Calculated properties

| compound | symmetry | case | theory | remark | total magnetic moment per atom [μ_B/atom] |
|---|---|---|---|---|---|
| NiPdCo$_{2}$Fe$_{4}$ | P4mm, no. 99 | 4 GPa | DFT (PBEsol) | - | 1.9 |
| NiPt$_{2}$Co$_{3}$ | P3m1, no. 156 | - | PBEsol+SOC | - | 1.1 |
| FeLu$_{3}$O$_{6}$ | Cmc2$_{1}$, no. 36 | - | WC | - | 0.5 |
| Cu$_{7}$Nb$_{6}$ | R$\bar{3}$m, no. 166 | same cell size and shape as Nb$_{6}$Pt$_{7}$ | r2SCAN meta-GGA | - | 0.2 |
| CaNiO2 | P4/mmm | at 4 GPa | AM05 | - | 0.1 |
| La2Co2NiPt | Pmma | Pmma order with 0% unlike pairs | GAM | - | 0.4 |
| ZnMnLa$_{2}$As$_{2}$S$_{2}$ | P$\bar{4}$m2, no. 115 | - | r2SCAN meta-GGA | - | 0.0 |
| BaCo2H6 | P6/mmm | - | DFT (PBEsol) | - | 0.3 |
| Pt4CoRuCu8 | P2/m | - | DFT (PBEsol) | - | 0.1 |
| FeTeCl7 | P1 | at 4 GPa | rev-vdW-DF2 | - | 0.6 |
| MnMo7 | P4/mmm | - | WC | - | 0.2 |
| Ti$_{2}$VS$_{2}$Se$_{4}$ | P3m1, no. 156 | same cell size and shape as TaTi$_{2}$S$_{2}$Se$_{4}$ | rev-vdW-DF2 | - | 0.1 |
| CrFrF$_{6}$ | R$\bar{3}$m, no. 166 | opposite spins on successive (10$\bar{1}$0) layers | HSE06 hybrid DFT | - | 0.0 |
| AgFe$_{8}$ | I4/mmm, no. 139 | (001) biaxial strain, ε = -2.4% | r2SCAN meta-GGA | - | 2.4 |
| HfMnIr | Imma | - | r2SCAN meta-GGA | - | 0.0 |
| RhCr | Pm$\bar{3}$m, no. 221 | - | DFT (PBEsol) | - | 1.5 |
| Fe$_{2}$Ba$_{2}$O$_{7}$ | Fd$\bar{3}$m, no. 227 | - | DFT (PBEsol) | - | 0.5 |
| Cs2NaMnH6 | P-3m1 | spins parallel | CAM-B3LYP | - | 0.2 |
| CuAl2-type iron digermanide | - | +4.5% shear deformation between [110] and [001] | DFT-LDA | - | 0.3 |
| C20H12N4NiS8 | P-1 | - | HISS | - | 0.0 |
| GaPtIrFe | F$\bar{4}$3m, no. 216 | - | optB88-vdW | - | 0.9 |
| PtVTiS$_{6}$ | Cm, no. 8 | -3% biaxial (010) strain at constant perpendicular cell length | r²SCAN+rVV10 | - | 0.1 |
| Cr$_{2}$Se$_{2}$ClI | Pmm2, no. 25 | +3% biaxial (001) strain at constant perpendicular cell length | rev-vdW-DF2 | - | 1.0 |
| MoCo | R-3m | - | HSE06 hybrid DFT | not the ground state | 1.0 |